According to DFT-PBE, FeNiSeTe (No. 156) (3/3 superlattice) has a volume per atom of 17.3 Å³/atom.
According to PBE+D3(BJ), NbWSe2S2 (P3m1) (2 + 2 superlattice) has a heat of formation of -0.86 eV/atom.
According to PBE0@PBE, Mg$_3$Zn$_3$S$_4$Se$_2$ (No. 146) (2/2 superlattice) has a theoretical band gap of 3.99 eV.
According to RPBE, ordered W$_{0.5}$Mo$_{0.5}$Ni$_3$ (No. 187) has a volume per atom of 12.2 Å³/atom.
According to HSE06+D3(BJ), a nanosheet of InGaSSe (2L, θ = 180°, Se atop In) (remark: doubtful) has a VBM depth below vacuum of 6.66 eV.
At the SevenNet-0 (machine-learned potential) level, ordered AlAs$_{0.5}$P$_{0.5}$ (No. 160) (1/1 superlattice) shows an incompressibility of 83 GPa.
According to r2SCAN+rVV10, GeNbCSn (No. 156) has a mean density of states in a window of roughly ±0.4 eV centred on E$_F$ of 0.602 states/eV per atom.
At the DFT-PBEsol level, ordered VS0.5Se0.5Te (#156) shows a net magnetic moment μ of 0.25 Bohr magnetons per atom.